[PET-OMat-S (machine-learned potential)] ordered Cs0.5K0.5CuC2 (P4/mmm): atomic volume = 26 Å³/atom
[MACE-MPA-0 (machine-learned potential)] CdGeO3 (R-3c) (remark: without LO-TO splitting): highest phonon wavenumber at q = 0 (without LO–TO splitting) = 674 1/cm